First-principles data

4H-SiC, F dopant on a C site next to a P dopant on a C site (FC–PC), lowest formation energy configuration for each q by HSE06 (remark: not checked against measurements) → transition level above valence band (+1/0) 2.58 eV, pressure coefficient of the transition level's height above the valence band (+1/0) 2 meV/GPa, pressure coefficient of the transition level's depth below the conduction band (+1/0) 0 meV/GPa
P solute at the Σ9 (221)[11̄0] STGB in fcc Rh, interstitial, 4.62 solute atoms/nm² by LAK + Landauer transport (remark: the same calculation in r2SCAN missed its lab check on pure metals' clean boundaries; may not be converged) → specific resistance added to the clean boundary's 0.12 fΩ m², specific resistance 0.517 fΩ m², mean electron reflection probability 54.0 %, Landauer conductance per area 1.046 ×10¹⁵ S/m²
indium gallium zinc oxide (InGaZnO₄) (#10), Co dopant on a Ga site (CoGa), Ga and Zn ordered in rows, charge 0, spin 2, about Cs symmetry, nucleus: Ga with 5 O at 1.88 to 2.10 Å, 3.08 Å from the atom with the most spin by DD-PBE0 on HSE06 geometries → quadrupole coupling eQVzz/h of ⁶⁹Ga 6.12 MHz, net spin on the atom (in its Voronoi cell) -0.002 electrons
(101̄0) 180° domain wall in wurtzite Al₀.₅₇₄Sc₀.₂₁₃Y₀.₂₁₃N, inversion domain boundary of zigzag IDB* type, one randomly generated alloy arrangement with 216 sites by r²SCAN+rVV10 (remark: not checked against measurements) → wall energy 184 mJ/m², mean barrier for the wall to move one step, held flat 233 mJ/m²